Formula  Symmetry  Functional  Remark  Result
Al1 In1 O2  R$\bar{3}$m  HSE06+SOC  -  undoped carriers of each sign (300 K) 1.1e+16 per cm³; undoped carriers of each sign (600 K) 1.1e+18 per cm³; undoped carriers of each sign (900 K) 6.7e+18 per cm³
Sr3Mg2Cu2Sb4  P-3m1  HSE06+SOC  -  undoped carriers of each sign (300 K) 8.4e+13 per cm³; undoped carriers of each sign (600 K) 9.5e+16 per cm³; undoped carriers of each sign (900 K) 1.4e+18 per cm³
wurtzite InSb  -  HSE06+SOC  -  undoped carriers of each sign (300 K) 3.4e+16 per cm³; undoped carriers of each sign (600 K) 4.4e+17 per cm³; undoped carriers of each sign (900 K) 1.6e+18 per cm³
N6 Ta3 Y1  P2$_1$/m  r2SCAN+SOC  The undoped crystal's own electrons and holes change the coefficient by 10 μV/K or more up to 10¹⁹ per cm³ at 900 K, and the second set's often at heavier doping and lower temperature too. Those values hang on the gap, and on giving electrons and holes the same relaxation time. r2SCAN usually makes a gap too narrow. HSE06 gives these bands a gap of 1.29 eV  undoped carriers of each sign (600 K) 3.4e+16 per cm³; undoped carriers of each sign (900 K) 1e+18 per cm³
As1 Ga3 Se3  Cm  HSE06+SOC  -  undoped carriers of each sign (900 K) 1.3e+16 per cm³
As1 Ba2 Sb1 Sn1  P2$_1$/m  HSE06+SOC  -  undoped carriers of each sign (300 K) 3.9e+16 per cm³; undoped carriers of each sign (600 K) 1.7e+18 per cm³; undoped carriers of each sign (900 K) 7.9e+18 per cm³
Ga4AlSb5  R3m  r2SCAN+SOC  The undoped crystal's own electrons and holes change the coefficient by 10 μV/K or more up to 10¹⁸ per cm³ at 600 K and up to 10¹⁹ at 900 K, and the second set's often at heavier doping and lower temperature too. Those values, of which some even have their sign reversed, hang on the gap, and on giving electrons and holes the same relaxation time. r2SCAN usually makes a gap too narrow. HSE06 gives these bands a gap of 0.76 eV  undoped carriers of each sign (300 K) 4.2e+14 per cm³; undoped carriers of each sign (600 K) 1.1e+17 per cm³; undoped carriers of each sign (900 K) 1.3e+18 per cm³
As2 Mg1 Zn2  P$\bar{3}$m1  HSE06+SOC  -  undoped carriers of each sign (300 K) 1.8e+14 per cm³; undoped carriers of each sign (600 K) 1.6e+17 per cm³; undoped carriers of each sign (900 K) 2.1e+18 per cm³
chalcopyrite AgGaTe$_2$  -  r2SCAN+SOC  The undoped crystal's own electrons and holes change the coefficient by 10 μV/K or more up to 10¹⁸ per cm³ at 900 K, and the second set's often at heavier doping and lower temperature too. Those values hang on the gap, and on giving electrons and holes the same relaxation time. r2SCAN usually makes a gap too narrow. HSE06 gives these bands a gap of 1.05 eV  undoped carriers of each sign (600 K) 1.6e+16 per cm³; undoped carriers of each sign (900 K) 2.9e+17 per cm³
Ag1 Ba1 Te3 Y1  Cmcm  HSE06+SOC  -  undoped carriers of each sign (600 K) 6.9e+14 per cm³; undoped carriers of each sign (900 K) 4.9e+16 per cm³
PrCoAl4  Pmma  r2SCAN+SOC  The undoped crystal's own electrons and holes change the coefficient by 10 μV/K or more up to 10²¹ per cm³ at 300 K, up to 10²¹ at 600 K and up to 10²¹ at 900 K, and the second set's often at heavier doping and lower temperature too. Those values, of which some even have their sign reversed, hang on the overlap, and on giving electrons and holes the same relaxation time. In the DFT code and without spin-orbit coupling, HSE06 gives these bands no gap  undoped carriers of each sign (300 K) 7.5e+20 per cm³; undoped carriers of each sign (600 K) 8.7e+20 per cm³; undoped carriers of each sign (900 K) 1e+21 per cm³
zinc-blende BP  F-43m  HSE06+SOC  -  undoped carriers of each sign (900 K) 6.2e+14 per cm³
Au1 Ge1 Tb1  P6$_3$mc  DFT-HSE06  -  undoped carriers of each sign (300 K) 1.5e+20 per cm³; undoped carriers of each sign (600 K) 1.9e+20 per cm³; undoped carriers of each sign (900 K) 2.5e+20 per cm³
Hg1 Se1 Sn1  P3m1  HSE06+SOC  -  undoped carriers of each sign (300 K) 1.9e+20 per cm³; undoped carriers of each sign (600 K) 2.3e+20 per cm³; undoped carriers of each sign (900 K) 2.9e+20 per cm³
Ga7Te10  R32  r2SCAN+SOC  The undoped crystal's own electrons and holes change the coefficient by 10 μV/K or more up to 10¹⁹ per cm³ at 900 K, and the second set's often at heavier doping and lower temperature too. Those values hang on the gap, and on giving electrons and holes the same relaxation time. r2SCAN usually makes a gap too narrow. In the DFT code and without spin-orbit coupling, HSE06 gives these bands a gap of 1.58 eV  undoped carriers of each sign (600 K) 1.3e+16 per cm³; undoped carriers of each sign (900 K) 6.8e+17 per cm³
Ag2 In2 Se3 Te1  C2  HSE06+SOC  -  undoped carriers of each sign (600 K) 2.8e+15 per cm³; undoped carriers of each sign (900 K) 9.6e+16 per cm³
Cu2 S4 Sn1 Zn1  P$\bar{4}$2m  r2SCAN+SOC  The undoped crystal's own electrons and holes change the coefficient by 10 μV/K or more up to 10¹⁸ per cm³ at 300 K, up to 10²⁰ at 600 K and up to 10²⁰ at 900 K, and the second set's often at heavier doping and lower temperature too. Those values, of which some even have their sign reversed, hang on the gap, and on giving electrons and holes the same relaxation time. r2SCAN usually makes a gap too narrow. HSE06 gives these bands a gap of 0.98 eV  undoped carriers of each sign (300 K) 3.6e+17 per cm³; undoped carriers of each sign (600 K) 7.1e+18 per cm³; undoped carriers of each sign (900 K) 2.7e+19 per cm³
Ca1 N1 P1 Sr2  P4/mmm  r2SCAN+SOC  The undoped crystal's own electrons and holes change the coefficient by 10 μV/K or more up to 10¹⁹ per cm³ at 900 K, and the second set's often at heavier doping and lower temperature too. Those values hang on the gap, and on giving electrons and holes the same relaxation time. r2SCAN usually makes a gap too narrow. HSE06 gives these bands a gap of 1.06 eV  undoped carriers of each sign (600 K) 3.8e+16 per cm³; undoped carriers of each sign (900 K) 7.1e+17 per cm³
Au3 Rb2 Tl1  Pmma  r2SCAN+SOC  The undoped crystal's own electrons and holes change the coefficient by 10 μV/K or more up to 10²⁰ per cm³ at 300 K, up to 10²⁰ at 600 K and up to 10²¹ at 900 K, and the second set's often at heavier doping and lower temperature too. Those values, of which some even have their sign reversed, hang on the overlap, and on giving electrons and holes the same relaxation time. r2SCAN can close a real gap. HSE06 gives these bands no gap  undoped carriers of each sign (300 K) 1.7e+20 per cm³; undoped carriers of each sign (600 K) 2e+20 per cm³; undoped carriers of each sign (900 K) 2.6e+20 per cm³
Cu1 Rb2 S4 V1  Fddd  r2SCAN+SOC  The undoped crystal's own electrons and holes change the coefficient by 10 μV/K or more up to 10¹⁸ per cm³ at 900 K, and the second set's often at heavier doping and lower temperature too. Those values hang on the gap, and on giving electrons and holes the same relaxation time. r2SCAN usually makes a gap too narrow. HSE06 gives these bands a gap of 2.32 eV  undoped carriers of each sign (900 K) 1.3e+17 per cm³
Pt1 Si1 Ti1  F$\bar{4}$3m  r2SCAN+SOC  The undoped crystal's own electrons and holes change the coefficient by 10 μV/K or more up to 10¹⁹ per cm³ at 900 K, and the second set's often at heavier doping and lower temperature too. Those values hang on the gap, and on giving electrons and holes the same relaxation time. HSE06 gives these bands a gap of 1.55 eV  undoped carriers of each sign (600 K) 2e+16 per cm³; undoped carriers of each sign (900 K) 8.8e+17 per cm³
Ba2TiSe3S  Immm  HSE06+SOC  -  undoped carriers of each sign (300 K) 1.6e+16 per cm³; undoped carriers of each sign (600 K) 1.7e+18 per cm³; undoped carriers of each sign (900 K) 1.1e+19 per cm³
Ag2 In2 S5 Zn1  Cm  HSE06+SOC  -  undoped carriers of each sign (900 K) 1.6e+16 per cm³
K2 P3  Fmmm  HSE06+SOC  -  undoped carriers of each sign (600 K) 2.6e+14 per cm³; undoped carriers of each sign (900 K) 4.2e+16 per cm³